Calculated properties

Task: estimate the r²SCAN on r²SCAN+rVV10 geometries result for a polar o-phase (Pca21) ZrO₂ (101) film with 8 layers of metal ions and vacuum on both sides (1 by 2 cell, polar axis c, positive face gains 3 F⁻ and negative face has as many O swapped out for F per 74 Å² cell) (remark: not checked against measurements; includes the effect of the field from its faces' net charge; the bare film is only metastable).
Answer: energy change from the bare film (per pair of charges put on the faces, taking up HF and giving off H2O, negative if favorable) -3.485 eV